Ca₂SnTe₃ (Immm, #71) was studied in r2SCAN+rVV10 and r2SCAN, where its ν of the strongest IR band equals 50 cm⁻¹, its infrared intensity IIR of the strongest IR-active phonon equals 626 km/mol, its summed IR intensity ΣI_IR equals 2256 km/mol and its highest polar LO phonon frequency equals 208 cm⁻¹.
Within DFT-r2SCAN, Ag3CuS2 (I41/a) is found to have a ν of the strongest IR band of 213 cm⁻¹, an infrared intensity IIR of the strongest IR-active phonon of 266 km/mol, a summed IR intensity ΣI_IR of 717 km/mol and a highest polar LO phonon frequency of 380 cm⁻¹.
PbReO4Cl (Pmn21) was studied in DFT-r2SCAN, where its ν of the strongest IR band equals 867 cm⁻¹, its infrared intensity IIR of the strongest IR-active phonon equals 1228 km/mol, its summed IR intensity ΣI_IR equals 3738 km/mol and its highest polar LO phonon frequency equals 1007 cm⁻¹.
Ge₂SiSe₄ (P2₁/c, #14) was studied in r2SCAN+rVV10 and r2SCAN, where its ν of the strongest IR band equals 86 cm⁻¹, its infrared intensity IIR of the strongest IR-active phonon equals 366 km/mol, its summed IR intensity ΣI_IR equals 2069 km/mol and its highest polar LO phonon frequency equals 449 cm⁻¹.
Al₄As₂O₉ (Pbam, #55) was studied in DFT-r2SCAN, where its ν of the strongest IR band equals 476 cm⁻¹, its infrared intensity IIR of the strongest IR-active phonon equals 2091 km/mol, its summed IR intensity ΣI_IR equals 12062 km/mol and its highest polar LO phonon frequency equals 1028 cm⁻¹.
Within r2SCAN+rVV10 and r2SCAN, C₂H₆K₃O₈P (P1̄, #2) is found to have a ν of the strongest IR band of 3178 cm⁻¹, an infrared intensity IIR of the strongest IR-active phonon of 1806 km/mol, a summed IR intensity ΣI_IR of 11938 km/mol and a highest polar LO phonon frequency of 3578 cm⁻¹.
Within DFT-r2SCAN, AgBiSF2 (Cmcm) is found to have a ν of the strongest IR band of 103 cm⁻¹, an infrared intensity IIR of the strongest IR-active phonon of 605 km/mol, a summed IR intensity ΣI_IR of 1739 km/mol and a highest polar LO phonon frequency of 393 cm⁻¹.
zinc aluminum telluride (P4̄2m, #111) was studied in r2SCAN+rVV10 and r2SCAN, where its ν of the strongest IR band equals 269 cm⁻¹, its infrared intensity IIR of the strongest IR-active phonon equals 995 km/mol, its summed IR intensity ΣI_IR equals 1746 km/mol and its highest polar LO phonon frequency equals 374 cm⁻¹.
Ba9Sc2Si6O24 (R-3) was studied in DFT-r2SCAN, where its ν of the strongest IR band equals 809 cm⁻¹, its infrared intensity IIR of the strongest IR-active phonon equals 6897 km/mol, its summed IR intensity ΣI_IR equals 31676 km/mol and its highest polar LO phonon frequency equals 1061 cm⁻¹.
double perovskite NaLa₂TaO₆ was studied in DFT-r2SCAN, where its ν of the strongest IR band equals 321 cm⁻¹, its infrared intensity IIR of the strongest IR-active phonon equals 1159 km/mol, its summed IR intensity ΣI_IR equals 9554 km/mol and its highest polar LO phonon frequency equals 656 cm⁻¹.
Within DFT-r2SCAN, Ca₂TaWN₅ (Cmc2₁, #36) is found to have a ν of the strongest IR band of 744 cm⁻¹, an infrared intensity IIR of the strongest IR-active phonon of 2080 km/mol, a summed IR intensity ΣI_IR of 13860 km/mol and a highest polar LO phonon frequency of 939 cm⁻¹.
Within DFT-r2SCAN, ZrGe₂O₆ (P3̄1m, #162) is found to have a ν of the strongest IR band of 469 cm⁻¹, an infrared intensity IIR of the strongest IR-active phonon of 3122 km/mol, a summed IR intensity ΣI_IR of 9814 km/mol and a highest polar LO phonon frequency of 776 cm⁻¹.
Within r2SCAN+rVV10 and r2SCAN, Ba₄Sb₂O (I4mm, #107) is found to have a ν of the strongest IR band of 216 cm⁻¹, an infrared intensity IIR of the strongest IR-active phonon of 1420 km/mol, a summed IR intensity ΣI_IR of 3039 km/mol and a highest polar LO phonon frequency of 260 cm⁻¹.
PtSe2O5 (C2/c) was studied in r2SCAN+rVV10 and r2SCAN, where its ν of the strongest IR band equals 697 cm⁻¹, its infrared intensity IIR of the strongest IR-active phonon equals 1323 km/mol, its summed IR intensity ΣI_IR equals 3289 km/mol and its highest polar LO phonon frequency equals 817 cm⁻¹.
Within r2SCAN+U+rVV10 and HSE06, β-titanium tribromide (P6₃/mcm, #193) is found to have a ν of the strongest IR band of 200 cm⁻¹, an infrared intensity IIR of the strongest IR-active phonon of 500 km/mol, a summed IR intensity ΣI_IR of 772 km/mol and a highest polar LO phonon frequency of 316 cm⁻¹.
Within r2SCAN+U and HSE06, SrCr₂F₆ (C2/m, #12) is found to have a ν of the strongest IR band of 461 cm⁻¹, an infrared intensity IIR of the strongest IR-active phonon of 535 km/mol, a summed IR intensity ΣI_IR of 1982 km/mol and a highest polar LO phonon frequency of 565 cm⁻¹.
Within r2SCAN+rVV10 and r2SCAN, MgZnSe₂ (P4̄m2, #115) is found to have a ν of the strongest IR band of 285 cm⁻¹, an infrared intensity IIR of the strongest IR-active phonon of 342 km/mol, a summed IR intensity ΣI_IR of 919 km/mol and a highest polar LO phonon frequency of 351 cm⁻¹.
CsHIF₇ (P1̄, #2) was studied in DFT-r2SCAN, where its ν of the strongest IR band equals 2561 cm⁻¹, its infrared intensity IIR of the strongest IR-active phonon equals 3867 km/mol, its summed IR intensity ΣI_IR equals 6278 km/mol and its highest polar LO phonon frequency equals 2662 cm⁻¹.
orthorhombic barium orthosilicate was studied in DFT-r2SCAN, where its ν of the strongest IR band equals 907 cm⁻¹, its infrared intensity IIR of the strongest IR-active phonon equals 892 km/mol, its summed IR intensity ΣI_IR equals 4478 km/mol and its highest polar LO phonon frequency equals 979 cm⁻¹.
Within DFT-r2SCAN, ZnScGaO₄ (R3m, #160) is found to have a ν of the strongest IR band of 315 cm⁻¹, an infrared intensity IIR of the strongest IR-active phonon of 2260 km/mol, a summed IR intensity ΣI_IR of 5304 km/mol and a highest polar LO phonon frequency of 696 cm⁻¹.
Within PBEsol+U, Eu₂MgSi₂O₇ (P4̄2₁m, #113) is found to have a ν of the strongest IR band of 964 cm⁻¹, an infrared intensity IIR of the strongest IR-active phonon of 1421 km/mol, a summed IR intensity ΣI_IR of 6921 km/mol and a highest polar LO phonon frequency of 1044 cm⁻¹.
Within DFT-r2SCAN, Mg₃NF₃ (Pm3̄m, #221) is found to have a ν of the strongest IR band of 318 cm⁻¹, an infrared intensity IIR of the strongest IR-active phonon of 1929 km/mol, a summed IR intensity ΣI_IR of 2991 km/mol and a highest polar LO phonon frequency of 706 cm⁻¹.
Within DFT-r2SCAN, alpha′H-dicalcium silicate is found to have a ν of the strongest IR band of 921 cm⁻¹, an infrared intensity IIR of the strongest IR-active phonon of 834 km/mol, a summed IR intensity ΣI_IR of 4692 km/mol and a highest polar LO phonon frequency of 1017 cm⁻¹.
LiTl₃Mo₂O₈ (P6₃mc, #186) was studied in DFT-r2SCAN, where its ν of the strongest IR band equals 807 cm⁻¹, its infrared intensity IIR of the strongest IR-active phonon equals 2727 km/mol, its summed IR intensity ΣI_IR equals 8796 km/mol and its highest polar LO phonon frequency equals 979 cm⁻¹.
2H-MoTe2 (P63/mmc) was studied in r2SCAN+rVV10 and r2SCAN, where its ν of the strongest IR band equals 238 cm⁻¹, its infrared intensity IIR of the strongest IR-active phonon equals 273 km/mol, its summed IR intensity ΣI_IR equals 300 km/mol and its highest polar LO phonon frequency equals 292 cm⁻¹.
ThTa₂O₇ (C2/m, #12) was studied in DFT-r2SCAN, where its ν of the strongest IR band equals 209 cm⁻¹, its infrared intensity IIR of the strongest IR-active phonon equals 3462 km/mol, its summed IR intensity ΣI_IR equals 14138 km/mol and its highest polar LO phonon frequency equals 828 cm⁻¹.
Na2Zn2Si2O7 (Ama2) was studied in DFT-r2SCAN, where its ν of the strongest IR band equals 966 cm⁻¹, its infrared intensity IIR of the strongest IR-active phonon equals 832 km/mol, its summed IR intensity ΣI_IR equals 6886 km/mol and its highest polar LO phonon frequency equals 1046 cm⁻¹.
Within DFT-r2SCAN, Ti₂Ru₃As₂ (R3m, #160) is found to have a ν of the strongest IR band of 238 cm⁻¹, an infrared intensity IIR of the strongest IR-active phonon of 2008 km/mol, a summed IR intensity ΣI_IR of 8040 km/mol and a highest polar LO phonon frequency of 332 cm⁻¹.
Within PBEsol+U, Cu₂PO₄ (P1̄, #2) is found to have a ν of the strongest IR band of 956 cm⁻¹, an infrared intensity IIR of the strongest IR-active phonon of 798 km/mol, a summed IR intensity ΣI_IR of 4337 km/mol and a highest polar LO phonon frequency of 1170 cm⁻¹.
Within r2SCAN+U and HSE06, Sr₇Mn₄O₁₂ (P2₁/c, #14) is found to have a ν of the strongest IR band of 490 cm⁻¹, an infrared intensity IIR of the strongest IR-active phonon of 1721 km/mol, a summed IR intensity ΣI_IR of 14258 km/mol and a highest polar LO phonon frequency of 702 cm⁻¹.
CuTiF6 (P-1) was studied in r2SCAN and HSE06, where its ν of the strongest IR band equals 515 cm⁻¹, its infrared intensity IIR of the strongest IR-active phonon equals 1099 km/mol, its summed IR intensity ΣI_IR equals 3933 km/mol and its highest polar LO phonon frequency equals 756 cm⁻¹.
Within DFT-r2SCAN, Zn₅In₂S₈ (I4̄m2, #119) is found to have a ν of the strongest IR band of 249 cm⁻¹, an infrared intensity IIR of the strongest IR-active phonon of 1473 km/mol, a summed IR intensity ΣI_IR of 4162 km/mol and a highest polar LO phonon frequency of 354 cm⁻¹.